| crystal | system | theory | remark | result |
|---|---|---|---|---|
| low-cristobalite SiO2(101) with surface fluorine at an areal density of 4.9 nm⁻² | N atom (in C9H17N2Zr; bonded to 2 C and Zr; one of 2 alike) of reacted ZrCp(NMe2)3 (split into C9H17FN2Zr (with F from the slab, with no bond to the surface) and C2H6N (on Si)), coverage 0.61 per nm² | r2SCAN ΔSCF on r2SCAN+rVV10 geometries | its lab check passed, but had no case like this; other products may be lower | N 1s core-level binding energy (CLBE, from the surface's pre-adsorption vacuum level, aligned to one measured peak) 403.30 eV |
| monoclinic HfO2 | Zr_Hf–V_O complex, charge -1, spin 1/2, on the O site with 4 Hf at a mean 2.20 Å, about C1 symmetry, nucleus: O with 2 Hf at 2.00 to 2.08 Å and 1 Zr at 2.12 Å, 2.12 Å from the atom with the most spin | HSE06 | - | smallest-magnitude principal value of the ¹⁷O hyperfine tensor 2.42 MHz; oxygen-17 hyperfine interaction tensor eigenvalue with the middle absolute value 2.78 MHz; ¹⁷O HFC principal value Aii (greatest in magnitude) -7.50 MHz; core spin-polarisation contribution to A_iso(¹⁷O) 2.01 MHz |
| surface reaction CCHCHCHCC(ads) + O(ads) → CCCHCHCC(ads) + OH(ads) on Rh(100) | - | rev-vdW-DF2 | - | length of the breaking C-H bond in the transition state 1.50 Å; H-O bond length in the transition state (forming bond) 1.24 Å; TS imaginary mode frequency with a frozen slab (absolute value) 1683 1/cm; net adsorbate charge at the transition state from Bader analysis -1.49 e; ZPVE correction to the forward barrier height -0.16 eV |
| β-Si3N4 (0001) with surface densities of 6.0 nm⁻² for NH2 and 6.0 nm⁻² for NH | O atom (in C3NiO3; bonded to C; one of 3 alike) of the adsorbed product of the step Ni(CO)4 → Ni(CO)3* + CO, coverage 0.67 per nm² | PBEsol ΔSCF on r2SCAN+rVV10 geometries | its lab check passed, but had no case like this; the product may have lower forms; less sure, as electrons probably drifted into a level that the hole pulls down | O 1s core-level binding energy (CLBE, from the surface's pre-adsorption vacuum level, aligned to one measured peak) 537.54 eV |
| Si | Al_Si–Au_Si complex, in its lowest form at each charge | HSE06 | the spin is unsure | ε(+1/0) − E_VBM at ΔV/V = -1.5% (hydrostatic) 0.163 eV; ε(+1/0) − E_VBM at ΔV/V = +1.5% (hydrostatic) 0.162 eV; thermodynamic transition level +1/0 above the valence band edge for -2% biaxial strain on (001), in the most stable defect orientation 0.155 eV; thermodynamic transition level +1/0 above the valence band edge for +2% biaxial strain on (001), in the most stable defect orientation 0.053 eV; CTL (+1/0) from the valence band edge at -1% strain, [110] uniaxial loading, most favourable orientation 0.089 eV; CTL (+1/0) from the valence band edge at +1% strain, [110] uniaxial loading, most favourable orientation 0.159 eV |
| InGaZnO4 in a low-density amorphous state at 5.24 g/cm³ | O atom (bonded to 2 In and 1 Ga; 3.21 Å from the defect) at an O vacancy with one H 4.2 Å away (charge -1; as H on metal; the missing O was bonded to 2 In and 1 Zn; the metals nearest to the vacant site are In at 1.6 Å, In at 1.8 Å, Zn at 2.2 Å, Zn at 2.6 Å and In at 3.4 Å) | LAK on r2SCAN geometries | such values missed their lab check; a learned potential made the glass; metals trap two of the electrons, and in HSE06 such forms are almost never as stable as charge +1 | C_Q (e²qQ/h) of ¹⁷O 3.48 MHz |